First-principles data

formula & symmetry & case & method & remark & result \\
\hline
Be2SSe & P-4m2 & at 3 GPa & PBEsol+D3+SOC & - & calculated minimum direct band gap 2.403 eV \\
HfZrNi4B4 (hafnium zirconium nickel boride) & #65 & - & HSE12s & - & electronic density of states near the Fermi level (within about 0.4 eV) 0.362 states/eV per atom; energy of mixing ΔE_mix (reference states: HfNi2B2 and ZrNi2B2, both in space group I4/mmm) 0.248 meV/atom \\
La2PdTe (lanthanum palladium telluride) & #166 & - & PBEsol & - & electronic density of states near the Fermi level (within about 0.2 eV) 0.643 states/eV per atom; average vF 2.750 10⁵ m/s; Voigt–Reuss–Hill shear modulus 21.99 GPa; E_VRH 58.82 GPa; elastic tensor component C11 85.93 GPa; elastic tensor component C12 40.23 GPa \\
Sr2Se3 (strontium selenide) & #109 & on the lattice of Ba2Se3 & r²SCAN & - & mean NN distance 2.878 angstrom; Sr-site bond distance averaged over the first neighbor shell 3.548 angstrom \\
intermetallic Hf3ZnAl2 & #123 & - & PBEsol & - & lowest optical-branch frequency at the BZ center (negative for an imaginary mode) 74.49 cm^-1; basal-plane resistivity due to electron-phonon scattering at 300 K 23.51 micro-ohm cm; phonon resistivity ρph parallel to c at T = 300 K 55.37 micro-ohm cm; electron-phonon coupling constant λ 0.589; electron mean free path (EMFP) at 300 K 3.887 nm \\
InGa4N5 (indium gallium nitride) & #82 & - & PBEsol & doubtful & εs 11.5 \\
barium monoferrite (BaFe2S4) & I4/m & - & HSE06 & - & calculated band gap 2.46 eV \\
LaAu4Sb & F-43m & - & PET-OMat-S (machine-learned potential) & without LO-TO splitting & highest-frequency Γ mode without LO–TO splitting 173 cm^-1 \\
K6Au2IBr3 & C2 & - & HSE06 & - & calculated band gap 3.86 eV \\
VRuTaO6 & P42nm & - & PBEsol & - & cell volume per atom 10.5 Å3/atom \\
SnHfS2Se2 & #8 & -4.5% uniaxial strain along [001], other dimensions held & GAM & - & calculated band gap 0.00 eV \\
Sr6AlFeO2 & Fm-3m & - & PBEsol & - & electronic density of states near the Fermi level (within about 0.2 eV) 1.120 states/eV per atom; spin polarization P close to the Fermi level -61.26 %; maximum site-projected spin moment 2.760 Bohr magnetons \\
CsRbCa2As2 (cesium rubidium calcium arsenide) & #99 & - & PET-MAD-S 1.6 (machine-learned potential) & - & Voigt–Reuss–Hill shear modulus 12.16 GPa; E_VRH 30.89 GPa; elastic tensor component C11 48.57 GPa; elastic tensor component C12 5.10 GPa; elastic tensor component C13 15.22 GPa; elastic tensor component C33 33.54 GPa \\
intermetallic Hf3Mn2In & #65 & - & PBEsol & - & bulk modulus B0 151 GPa \\
Ga2Al2InCuO8 & #44 & - & r²SCAN & - & mean bond length at the Ga site for 6-fold coordination 2.000 angstrom \\
PbSnAlNaO6 & #146 & - & PBEsol+D3 & doubtful: it includes the strain energy of another functional's geometry & formation energy from the elements -1.89 eV per atom \\
CaCO3 (calcium carbonate) & #40 & - & PBEsol & - & calculated band gap 4.53 eV \\
VRh7 & Fm-3m & - & GFN1-xTB (tight binding) & - & polycrystalline P-wave velocity 5.464 km/s; vt (polycrystal) 3.201 km/s; Debye temperature derived from elastic moduli 445.8 K \\
AuGaS2 (gold gallium sulfide) & #122 & - & PBEsol+SOC & doubtful: the gap is so narrow that the bands may be crossed or inverted & calculated band gap 0.03 eV \\
Sr3CaCl8 (strontium calcium chloride) & #139 & - & SOGGA & - & cell volume per atom 26.6 Å3/atom \\
Zr2NiS4 (zirconium nickel sulfide) & #8 & - & PBEsol & - & calculated band gap 0.00 eV \\
intermetallic Pd7In & #225 & - & PBEsol & - & formation energy from the elements -0.24 eV per atom \\
Zn2Cd3Se2Te3 & #44 & - & PET-OMat-S (machine-learned potential) & - & Voigt–Reuss–Hill shear modulus 16.81 GPa; E_VRH 44.36 GPa; Hill-averaged Poisson ratio 0.320; polycrystalline P-wave velocity 3.418 km/s; vt (polycrystal) 1.760 km/s; Debye temperature derived from elastic moduli 187.0 K \\
intermetallic ZrTa2W & #123 & - & HSE06 & doubtful: it includes the strain energy of another functional's geometry & formation energy from the elements 0.08 eV per atom \\
BaWF6 (barium tungsten fluoride) & #166 & - & TM & doubtful: a missing or small moment may come from starting with too little spin, or none & formation energy from the elements -2.90 eV per atom \\
intermetallic Li6YLuBi4 & #12 & - & HISS & - & calculated band gap 0.31 eV \\
B3AlAsSb3 & R3m & on the lattice of B3AlPSb3 & vdW-DF-cx & - & electronic density of states near the Fermi level (within about 0.2 eV) 0.176 states/eV per atom \\
Cd4SnTe5 (cadmium tin telluride) & #44 & - & MACE-MPA-0+D3(BJ) (machine-learned potential) & doubtful: it relaxed to a cell whose proportions differ from the given one's by over 8% & formation energy from the elements -0.25 eV per atom \\
K2YBiS4 (potassium yttrium bismuth sulfide) & #10 & - & HSE06 & - & lowest optical-branch frequency at the BZ center (negative for an imaginary mode) 49.60 cm^-1 \\
ZnBeSi2SbP3 & #1 & - & PET-OMat-S (machine-learned potential) & - & cell volume per atom 19.9 Å3/atom \\
ZnMoN2 (zinc molybdenum nitride) & #186 & +2% biaxial strain in the (10-10) plane & LDA & - & calculated band gap 0.00 eV \\
SiGe & #187 & +3.6% shear strain between [0001] and [11-20] & LDA & - & lowest optical-branch frequency at the BZ center (negative for an imaginary mode) 61.07 cm^-1 \\